Simulation summary

thermal ALD of Co on Co(0001) from Co(iPr-amd)2, then H2O, doses: 10 Pa for 2 s then 100 Pa for 10 s, with 5 s purges, iPr-amd: N,N'-diisopropylacetamidinate by a mean-field microkinetic model on optB88-vdW//rev-vdW-DF2 (worse than guessing on published processes) (remark: this model missed its lab check; the precursor already loosens a ligand as it lands; the model has no sink for the precursor's carbon, so any that stays limits growth; saturation is unsure, as dense layers rebuild the surface; no growth of Co, with solid C favoured; that may be false, as this functional puts deposition too far uphill) -> net Co GPC at 100 °C 0.00 atoms/nm²